Calculated properties

Compound & System & Theory & Remark & Segregation energy from the film's middle (negative if favorable) [eV per Sm] \\
\hline
freestanding HfO2 membrane with (101) faces and 6 cation layers, derived from the tetragonal P42/nmc polymorph & 3.6 × 3.6 × 5.2 Å cell setting, bare surfaces, 2 Hf replaced by Sm in the topmost cation layer and 1 O removed from the slab per 45 Å² cell & r2SCAN on r2SCAN+rVV10 geometries & the same calculation in r2SCAN+rVV10 missed its lab check; the doped film is only metastable; the doped film is only metastable with the dopants in the middle & -0.894 \\